DFT results

r2SCAN+rVV10 predicts that CuSe<sub>6</sub>Ta<sub>2</sub> [C2/m] has an interband imaginary permittivity ε″ at 3 eV of 7.5 and an interband imaginary permittivity ε″ at 5 eV of 12.
r²SCAN predicts that As<sub>2</sub>BaBiPd<sub>4</sub> [P4/mmm] has an interband imaginary permittivity ε″ at 3 eV of 7.3 and an interband imaginary permittivity ε″ at 5 eV of 7.2.
r²SCAN predicts that CuSc<sub>3</sub>Si<sub>2</sub> [Pnma] has an interband imaginary permittivity ε″ at 0.5 eV of 47, an interband imaginary permittivity ε″ at 0.75 eV of 27, an interband imaginary permittivity ε″ at 1 eV of 27, an interband imaginary permittivity ε″ at 1.25 eV of 30, an interband imaginary permittivity ε″ at 1.5 eV of 25 and an interband imaginary permittivity ε″ at 2 eV of 18.
r2SCAN+rVV10 predicts that La<sub>2</sub>Se<sub>3</sub>Sr [Immm] has an interband imaginary permittivity ε″ at 3 eV of 0.80 and an interband imaginary permittivity ε″ at 5 eV of 7.5.
r²SCAN gives AsPd<sub>6</sub> [P4/mmm] an interband imaginary permittivity ε″ at 3 eV of 14 and an interband imaginary permittivity ε″ at 5 eV of 5.0.
r²SCAN gives Au<sub>2</sub>Ga<sub>3</sub>Sc<sub>3</sub> [P-62m] an interband imaginary permittivity ε″ at 3 eV of 16 and an interband imaginary permittivity ε″ at 5 eV of 7.2.
r²SCAN gives Ga<sub>3</sub>La<sub>3</sub>Zn<sub>8</sub> [C2/m] an interband imaginary permittivity ε″ at 3 eV of 12 and an interband imaginary permittivity ε″ at 5 eV of 7.8.
r²SCAN predicts that B<sub>4</sub>MgW [Immm] has an interband imaginary permittivity ε″ at 0.5 eV of 59, an interband imaginary permittivity ε″ at 0.75 eV of 43, an interband imaginary permittivity ε″ at 1 eV of 32, an interband imaginary permittivity ε″ at 1.25 eV of 26, an interband imaginary permittivity ε″ at 1.5 eV of 21 and an interband imaginary permittivity ε″ at 2 eV of 9.2.
r²SCAN gives Ca<sub>3</sub>Ge<sub>3</sub>Rh [Cmcm] an interband imaginary permittivity ε″ at 0.5 eV of 16, an interband imaginary permittivity ε″ at 0.75 eV of 15, an interband imaginary permittivity ε″ at 1 eV of 16, an interband imaginary permittivity ε″ at 1.25 eV of 16, an interband imaginary permittivity ε″ at 1.5 eV of 17 and an interband imaginary permittivity ε″ at 2 eV of 20.
r²SCAN predicts that Al<sub>3</sub>RuSc [Pm-3m] has an interband imaginary permittivity ε″ at 3 eV of 12 and an interband imaginary permittivity ε″ at 5 eV of 9.7.
r²SCAN predicts that AgGa<sub>12</sub>Zn<sub>6</sub> [R-3] has an interband imaginary permittivity ε″ at 0.5 eV of 180, an interband imaginary permittivity ε″ at 0.75 eV of 135, an interband imaginary permittivity ε″ at 1 eV of 96, an interband imaginary permittivity ε″ at 1.25 eV of 74, an interband imaginary permittivity ε″ at 1.5 eV of 55 and an interband imaginary permittivity ε″ at 2 eV of 30.
r²SCAN predicts that Pd<sub>4</sub>Se<sub>2</sub>Te<sub>3</sub> [C2/m] has an interband imaginary permittivity ε″ at 3 eV of 6.9 and an interband imaginary permittivity ε″ at 5 eV of 5.6.
r²SCAN gives As<sub>2</sub>NbPd [Pnma] an interband imaginary permittivity ε″ at 0.5 eV of 42, an interband imaginary permittivity ε″ at 0.75 eV of 38, an interband imaginary permittivity ε″ at 1 eV of 37, an interband imaginary permittivity ε″ at 1.25 eV of 34, an interband imaginary permittivity ε″ at 1.5 eV of 27 and an interband imaginary permittivity ε″ at 2 eV of 18.
r²SCAN predicts that FrInPb [P4/nmm] has an interband imaginary permittivity ε″ at 0.5 eV of 21, an interband imaginary permittivity ε″ at 0.75 eV of 5.8, an interband imaginary permittivity ε″ at 1 eV of 4.2, an interband imaginary permittivity ε″ at 1.25 eV of 12, an interband imaginary permittivity ε″ at 1.5 eV of 20 and an interband imaginary permittivity ε″ at 2 eV of 14.
r²SCAN gives CuGaSrZn<sub>2</sub> [Imm2] an interband imaginary permittivity ε″ at 0.5 eV of 58, an interband imaginary permittivity ε″ at 0.75 eV of 34, an interband imaginary permittivity ε″ at 1 eV of 39, an interband imaginary permittivity ε″ at 1.25 eV of 31, an interband imaginary permittivity ε″ at 1.5 eV of 30 and an interband imaginary permittivity ε″ at 2 eV of 19.
r²SCAN predicts that Pd<sub>2</sub>SnY [P2<sub>1</sub>/m] has an interband imaginary permittivity ε″ at 0.5 eV of 45, an interband imaginary permittivity ε″ at 0.75 eV of 26, an interband imaginary permittivity ε″ at 1 eV of 29, an interband imaginary permittivity ε″ at 1.25 eV of 27, an interband imaginary permittivity ε″ at 1.5 eV of 19 and an interband imaginary permittivity ε″ at 2 eV of 10.